Simulation summary

At the PBEsol on HSE06 geometries level, Hf on Y's site next to Hf on Y's site in cubic Y2O3 (Ia-3) (charge -1, spin 1/2, on the Y site with 6 O at a mean 2.28 Å and the Y site with 6 O at a mean 2.28 Å, about C1 symmetry, nucleus: Y with 6 O at 2.25 to 2.36 Å, 3.77 Å from the atom with the most spin) (remark: hardly checked against measurements for such a metal; the orbital term is left out, and may be large; the isotropic part lacks core polarization) shows an isotropic hyperfine constant a of yttrium-89 of -27.6 MHz and a ⁸⁹Y dipolar hyperfine coupling constant T (A∥ = A_iso + 2T) of -3.26 MHz. According to r2SCAN, a Cl_i center in ZrB2 (No. 191) (energetically preferred site, Cl with 2 neighboring B) has a QTAIM atomic charge q(Cl) of -1.46 e and a QTAIM atomic basin volume of Cl of 13.6 Å³. According to r2SCAN+rVV10//rev-vdW-DF2, the conversion of adsorbed RhCl(CO)2 and adsorbed oxygen into adsorbed RhCl(CO) and adsorbed CO2 on Rh(100) (remark: this method puts whole depositions too far uphill) has a reaction energy for separately adsorbed reactants and products of 0.30 eV. According to harmonic transition-state theory on optB88-vdW//rev-vdW-DF2, the reaction Ir(EtCp)* → Ir* + (EtCp)* on Ir(100) (remark: the same calculation in rev-vdW-DF2 missed its lab check on barriers; DFT didn't follow the whole path) has a log10 kf(200 °C) in s⁻¹ of -1.7, a log10 kf(300 °C) in s⁻¹ of 0.8, a log10 kf(400 °C) in s⁻¹ of 2.6 and a log10 kb (s⁻¹ per site, unit coverages) at 300 °C of 0.9.